DFT results

- ZnSiN2 [I-42d], at 2.5 GPa: evGW0@PBEsol calculated lowest direct band-gap energy E_dir 4.885 eV
- orthorhombic Li2AgCl3 [Immm]: HSE06 calculated lowest direct band-gap energy E_dir 4.527 eV
- trigonal KYS2 [P-3m1], on the lattice of KBiS2: HSE06 calculated lowest direct band-gap energy E_dir 4.186 eV
- GaPSiSe [P3m1]: HSEsol calculated lowest direct band-gap energy E_dir 2.253 eV
- cubic TaRuAs [F-43m], +3% biaxial strain in the (111) plane, other dimensions held: GW (G₀W₀@r2SCAN) calculated lowest direct band-gap energy E_dir 0.884 eV
- SrTa2S5O [Cm], +2% uniaxial strain along [001]: r2SCAN50 calculated lowest direct band-gap energy E_dir 4.448 eV
- Al2AsSb [P-4m2]: HSE06 calculated lowest direct band-gap energy E_dir 1.354 eV, direction-averaged hole mass mh (harmonic mean) 0.222 m_e, polycrystalline shear modulus in the Voigt-Reuss-Hill approximation 37.89 GPa, VRH-averaged elastic modulus E 95.14 GPa, elastic stiffness coefficient c11 122.2 GPa, elastic stiffness coefficient c12 25.24 GPa
- tetragonal ScAlN2 [P4/nmm], at 3 GPa: M08-HX calculated lowest direct band-gap energy E_dir 3.955 eV
- tetragonal Na3Hg2In3Te8 [P-4]: HSE06 calculated lowest direct band-gap energy E_dir 1.254 eV
- Ba4SeS2Te [Pmmm], +1.5% uniaxial strain along [001], other dimensions held: r2SCAN0+SOC calculated lowest direct band-gap energy E_dir 3.365 eV
- tetragonal Lu3Si2N3O4 [I-4m2]: LDA calculated lowest direct band-gap energy E_dir 2.450 eV
- monoclinic Pb3S2Se [C2/c], -1.6% biaxial strain in the (001) plane: HSE06 calculated lowest direct band-gap energy E_dir 0.766 eV, energy relative to the unstrained structure 3.713 meV atom⁻¹, ⟨σ∥⟩ (tension positive) -1.369 GPa
- tetragonal InAl4Sb5 [I-4]: GW (G₀W₀@PBEsol) calculated lowest direct band-gap energy E_dir 1.712 eV
- rhombohedral SrZrN2 [R-3m]: GW (G₀W₀@r2SCAN) calculated lowest direct band-gap energy E_dir 1.392 eV
- orthorhombic InGaAl2P4 [Amm2], +1% biaxial strain in the (001) plane: HSE06 calculated lowest direct band-gap energy E_dir 2.191 eV
- AgCuZnSiSe4 [I-4], +0.5% biaxial strain in the (100) plane: r2SCAN calculated lowest direct band-gap energy E_dir 0.698 eV